Simulation summary

Within RPBE on rescaled rev-vdW-DF2 geometries, outward diffusion of S at the Si-terminated NiSi2(111) surface (2.0 S atoms/nm², from its most stable site 2.58 to 5.16 Å deep to that up to 2.58 Å deep) (remark: not checked against measurements; a whole plane shifted sideways, so it may depend on the slab's size; not the effective barrier, as the route passes a lower minimum that would trap the atom) is found to have a transition-state energy relative to the initial state, excluding zero-point energy of 0.45 eV.

outward diffusion of Si at the Al-terminated θ-CuAl2(001) surface (1.4 Si atoms/nm², from its most stable site 2.15 to 5 Å deep to that on the surface) was studied in BEEF-vdW on rescaled rev-vdW-DF2 geometries (remark: not checked against measurements; metastable, as a structure with a displaced host atom lies lower; a lower minimum on the inner side makes the barrier from there higher; the saddle leads to a state with a displaced host atom; not the effective barrier, as the route passes a lower minimum that would trap the atom), where its transition-state energy relative to the initial state, excluding zero-point energy equals 0.23 eV.

Within BEEF-vdW on rescaled rev-vdW-DF2 geometries, O diffusion away from the bulk at the Si-terminated TaSi₂(101̄2) surface (weakest-bound of 10 O adatoms per supercell (9.8 atoms/nm²), from its preferred site 2.15 to 4.3 Å below the surface to its preferred subsurface site in the top 2.15 Å, others still adsorbed) (remark: not checked against measurements; the saddle leads to a state with a displaced host atom; not the effective barrier, as the route passes a lower minimum that would trap the atom) is found to have a transition-state energy relative to the initial state, excluding zero-point energy of 0.71 eV.

Cl out-diffusion at the Si-terminated hex-MoSi₂(101̄1) surface (absorbed Cl (up to 2.15 Å deep) to adsorbed, each in its lowest-energy site, 1.4 atoms/nm²) was studied in rev-vdW-DF2 (remark: not checked against measurements; metastable, as a structure with a displaced host atom lies over 1 eV lower; a lower route may have been missed; the saddle leads to a state with a displaced host atom; not the effective barrier, as the route passes a lower minimum that would trap the atom), where its transition-state energy relative to the initial state, excluding zero-point energy equals 0.20 eV.

outward diffusion of F at the Si/Ti-terminated TiSi(210) surface (axes b < c < a, the most weakly bound atom of an adsorbed layer of 10.3 F atoms/nm² (10 per cell), with the others left on the surface, from its most stable site up to 2.15 Å deep to that on the surface) was studied in BEEF-vdW on rescaled rev-vdW-DF2 geometries (remark: not checked against measurements; metastable, as a structure with a displaced host atom lies over 1 eV lower; not the effective barrier, as the route passes a lower minimum that would trap the atom), where its transition-state energy relative to the initial state, excluding zero-point energy equals 0.06 eV.

Within BEEF-vdW on rescaled rev-vdW-DF2 geometries, inward diffusion of P at the Si-terminated (021) face of the C49 phase of TiSi₂ (axes a < c < b, 1.2 P atoms/nm², from its most stable site up to 2.37 Å deep to that 2.37 to 4.73 Å deep) (remark: not checked against measurements; the real surface would probably be partly covered by its own adatoms; a host atom moved far off its site; metastable, as a structure with a displaced host atom lies over 1 eV lower; the saddle leads to a state with a displaced host atom; not the effective barrier, as the route passes a lower minimum that would trap the atom) is found to have a transition-state energy relative to the initial state, excluding zero-point energy of 1.99 eV.

diffusion of N toward the bulk at the Si/Ti-terminated Ti₅Si₃(0001) surface (adsorbed nitrogen at 4.2 atoms per nm² (2 per cell), only the most loosely bound atom leaving the adlayer, from its most favorable surface site to its most favorable site at most 2.15 Å below the surface) was studied in rev-vdW-DF2 (remark: not checked against measurements; metastable, as a structure with one of the layer's atoms under the surface lies lower; a whole plane shifted sideways, so it may depend on the slab's size; a lower route may have been missed; not the effective barrier, as the route passes a lower minimum that would trap the atom), where its transition-state energy relative to the initial state, excluding zero-point energy equals 0.40 eV.

O diffusion away from the bulk at the Si-terminated NbSi₂(101̄2) surface (1.0 O atoms/nm², from the lowest-energy site at a depth of 2.15–4.3 Å to the lowest-energy site within 2.15 Å below the surface) was studied in BEEF-vdW on rescaled rev-vdW-DF2 geometries (remark: not checked against measurements; a lower route may have been missed; not the effective barrier, as the route passes a lower minimum that would trap the atom), where its transition-state energy relative to the initial state, excluding zero-point energy equals 0.66 eV.